Computed values

We ran DFT-r2SCAN on K3Bi2V3O12 (C2/c) and found that its net moment is 0.00 μB per atom. When KCoIr2Te8 (P-1) is calculated with DFT-r2SCAN, the net moment is 0.00 μB per atom. We ran DFT-r2SCAN on NaCa2C6S2 (P3m1) and found that its net moment is 0.00 μB per atom. When the indium telluride InTe (Pnnm) is calculated with DFT-r2SCAN, the net moment is 0.00 μB per atom. We ran r²SCAN+rVV10 on NaGe3N4 (Aea2) and found that its net moment is 0.00 μB per atom. When the magnesium nitride Mg2N (R-3m) is calculated with optB86b-vdW, the net moment is 0.00 μB per atom. When Si2B2O7 (Pmn21) is calculated with DFT-r2SCAN, the net moment is 0.00 μB per atom. When Cs7Pb7O9(BO3) (R3) is calculated with DFT-r2SCAN, the net moment is 0.00 μB per atom. We ran DFT-r2SCAN on the mercury gallium telluride HgGa2Te2 (P-6m2) and found that its net moment is 0.00 μB per atom. When the hafnium zirconium oxide Hf2ZrO3 (P-62m) is calculated with DFT-r2SCAN, the net moment is 0.00 μB per atom. When the lithium telluride Li2Te (P63/mmc) is calculated with HSE06+D3, the net moment is 0.00 μB per atom. When MgZn4Be3Te8 (P-4) is calculated with HSEsol, the net moment is 0.00 μB per atom. When the lanthanum nickel iodide La2Ni2I (C2) is calculated with DFT-r2SCAN, the net moment is 0.00 μB per atom. When Al4(P2S6)3 (C2) is calculated with HSE06+D3, the net moment is 0.00 μB per atom. We ran r²SCAN+U on the iron vanadium oxide FeVO4 (C2/m) and found that its net moment is 0.00 μB per atom. When ZnAlAsTe (R3m) is calculated with r²SCAN+rVV10, the net moment is 0.00 μB per atom. We ran DFT-r2SCAN on Sc3MnCo4Ru4Al4 (P-43m) and found that its net moment is 0.00 μB per atom. When the Ag-Zn-Ga compound AgZn2Ga (P-6m2) is calculated with r²SCAN+rVV10, the net moment is 0.00 μB per atom. When La3Ac4Po8 (R-3m) is calculated with r²SCAN+rVV10, the net moment is 0.00 μB per atom. We ran DFT-r2SCAN on chalcopyrite CuGaSe2 (I-42d) and found that its net moment is 0.00 μB per atom. When Ag3Au3Ge4Si6P12 (R3m) is calculated with DFT-r2SCAN, the net moment is 0.00 μB per atom. When the thulium zirconium oxide Tm10Zr4O23 (Amm2) is calculated with r²SCAN0 (remark: 4f moments left out), the net moment is 0.00 μB per atom. When the copper tungsten oxide Cu2WO4 (I41/amd) is calculated with r²SCAN+U, the net moment is 0.00 μB per atom. We ran DFT-r2SCAN on InNbO3 (Fd-3m) and found that its net moment is 0.00 μB per atom. When Ag2CuPTeSe3 (Pmn21) is calculated with DFT-r2SCAN, the net moment is 0.00 μB per atom. We ran DFT-r2SCAN on the bismuth gallium oxide Bi2Ga4O9 (Pbam) and found that its net moment is 0.00 μB per atom. When Ti3InN (Pm-3m) is calculated with r²SCAN+rVV10, the net moment is 0.00 μB per atom. We ran r²SCAN+rVV10 on the thulium magnesium silver arsenide TmMgAgAs2 (P3m1) (remark: 4f moments left out) and found that its net moment is 0.00 μB per atom. When the Ni-Sn compound NiSn (P63/mmc) is calculated with DFT-r2SCAN, the net moment is 0.00 μB per atom. We ran HSE06+D3 on CaGe2As2 (R-3m) and found that its net moment is 0.00 μB per atom. We ran DFT-r2SCAN on the cadmium zinc selenide CdZnSe2 (P3m1) and found that its net moment is 0.00 μB per atom. We ran DFT-r2SCAN on the potassium zirconium sulfide KZrS2 (R-3m) and found that its net moment is 0.00 μB per atom.